PbHf$_{12}$CaGe$_4$C$_6$ (P-6, hexagonal) / r2SCAN (remark: the magnetic order is undecided) / magnetic moment 0.05 μB/atom
Ga6SbIO14F2 (P1) / optB86b-vdW / mean atomic volume 10.6 A^3/atom